Computed values

C7H4F2Se (P21/m, monoclinic), at 1 GPa / HISS+SOC / conduction-band effective mass: 1.30 m₀
calcium cadmium arsenide (CaCdAs) (C2/m, monoclinic), on the lattice of CaZnAs / HSE / theoretical minimum direct band gap: 1.564 eV / Hill shear modulus: 24.19 GPa / Hill-averaged Young's modulus: 65.66 GPa / Poisson's ratio (Hill): 0.357 / longitudinal sound speed in the polycrystalline material: 4.466 km/s / aggregate shear-wave velocity V_S: 2.105 km/s
Sr2FeO4 (I4/mmm), spins 90° spiral / GGA-PBEsol / avg. NN distance r_NN: 2.071 Å
LiAlSiGeO6 (P2, monoclinic), +1% biaxial strain in the (010) plane / GW (G0W0@HSE06) / theoretical minimum direct band gap: 8.170 eV
Rb2SnBr2I2 (I4/mmm, tetragonal) / PET-OMAD-S (machine-learned potential) / elastic constant C44: 1.85 GPa / Poisson's ratio (Hill): 0.335 / longitudinal sound speed in the polycrystalline material: 2.267 km/s / aggregate shear-wave velocity V_S: 1.130 km/s / θ_D from elastic constants: 108.0 K
niobium tin oxide (Nb3SnO6) (P6322, hexagonal) / r²SCAN (remark: doubtful: the average over energy may be far from the value at the Fermi level itself, and can even change the other way) / DOS near E_F (about ±0.4 eV): 0.438 states/eV per atom
Co2CuPtNi2Si6 (Pm) / MS-PBEl / theoretical bandgap energy: 0.00 eV
InGa7Se7S (P3m1), at 4.5 GPa / rev-vdW-DF2 (remark: doubtful) / conduction-band effective mass: 0.32 m₀
Zr8Cr intermetallic (I4/mmm, tetragonal) / GGA-PBEsol / V/N: 20.8 Å³ per atom
cubic perovskite TlNiF3 / mBJ / conduction-band effective mass: 0.81 m₀
SnGe10C3 (Imm2, orthorhombic) / r²SCAN / DOS near E_F (about ±0.4 eV): 0.170 states/eV per atom
tetragonal molybdenum digermanide, +0.8% uniaxial strain along [110] / MACE-MPA-0 (machine-learned potential) / E_strained − E_unstrained: 0.987 meV per atom / uniaxial normal stress (compression negative): 2.472 GPa